[DD-PBE0 on HSE06 geometries] zinc-blende SiC, Cr-on-Si substitution, 3C polytype, charge +1, spin 1/2, about D2d symmetry, nucleus: C with 1 Cr at 1.90 Å and 3 Si at 1.90 to 1.92 Å, 1.9 Å from the atom with the most spin, mean of 4 alike: ¹³C isotropic hyperfine parameter a_iso = -23.9 MHz, dipolar part of the ¹³C hyperfine interaction, (A∥ − A_iso)/2 = 2.24 MHz, N↑ − N↓ in the atom's Voronoi cell = -0.042 electrons